Task: estimate the PBEsol ΔSCF on r2SCAN+rVV10 geometries result for a surface Y atom (bonded to 5 O, and to Cl of the adsorbate; 1.2 Å below the adsorbate-free surface's top heavy atom) beside reacted MoO2Cl2 (split into ClMoO2 (on O and Y) and Cl (on Y)) on (111) facet of Y2O3 in the bixbyite structure, hydroxylated to 3.1 bridging OH per nm² (adsorbed at a surface density of 0.52 × 10¹⁴ per cm²) (remark: its lab check passed, but had no case like this; other products may be lower; less sure for a transition metal in a compound).
Answer: yttrium 3d5/2 core-electron binding energy shift (ΔCEBE) from the same level in the substrate 0.10 eV